| Compound | System | Method | Remark | Ionization potential [eV] |
|---|---|---|---|---|
| Cr2IBr5 | two-dimensional (2D) nanosheet, strained -2% along both in-plane axes | r2SCAN+rVV10 | doubtful | 6.60 |
| BiSbS3 | sheet | WC | - | 6.01 |